SiO2/strained-Si0.75Ge0.25(110) (in-plane lattice constant of Si), O atom (bonded to 2 Si at 1.61 to 1.62 Å with an angle of 131°; 2.6 Å from the defect's centre; 5.3 Å into the amorphous SiO2 from the interface) at an O dangling bond (backed by one Si) with F in place of the O (charge 0; 5.8 Å into the amorphous SiO2 from the interface) in a stack / PBEsol ΔSCF on HSE06 geometries (remark: atoms' shifts narrowly missed their lab check; one small model of the interface) / O 1s core-level shift relative to the same atom in the defect-free structure: 0.25 eV / O 1s chemical shift due to initial-state effects, relative to the same atom in the defect-free system: 0.23 eV / contribution of final-state screening to the oxygen 1s XPS shift compared with the same atom without the defect: 0.02 eV
Ga/Lu co-doped rocksalt AlN with 16.7% Ga and 16.7% Lu on the cation sites, zero stress, one Al32Ga8Lu8N48 special quasirandom structure (SQS) / r²SCAN+rVV10 / cell volume per cation: 18.72 Å3
the product complex of the gas-phase ligand exchange Ti(CH3)2Cp2 + BH3 → TiH(CH3)Cp2 + BH2CH3, singlet / ωB97X-D3(BJ) / Ti-C bond length (bond that breaks during the reaction): 3.64 Å / Mayer bond order (MBO) of the Ti–C bond cleaved during the reaction: 0.00 / B-H bond length (bond that breaks during the reaction): 1.28 Å / Mayer bond order (MBO) of the B–H bond cleaved during the reaction: 0.55 / separation of the titanium and hydrogen atoms between which the reaction forms a bond: 1.87 Å / Ti–H Mayer BO (bond made in the reaction): 0.36
a single Al adatom on Al(111) with Co in a quarter of its top layer / transition-state theory on PBEsol (remark: not checked against measurements; a lower route may have been missed; the adatom is partly embedded, or the surface buckles under it; the clean slab's structure differs between functionals; the added element's arrangement is assumed; the prefactor is assumed, and may be tenfold off) / site-exchange rate per path with a top-layer atom, 25 °C: 1.9e-08 s⁻¹ / site-exchange rate per path with a top-layer atom, 100 °C: 0.00026 s⁻¹ / site-exchange rate per path with a top-layer atom, 250 °C: 13 s⁻¹ / site-exchange rate per path with a top-layer atom, 400 °C: 5300 s⁻¹